tetragonal Pt2CuAl (space group #139) / r2SCAN meta-GGA / calculated electronic band gap: 0.00 eV
cubic CsMoN2 (space group #227) / r2SCAN meta-GGA / calculated electronic band gap: 0.00 eV